Calculated properties

r2SCAN gives Li2CdSn [F-43m] a bulk elastic modulus of 43 GPa.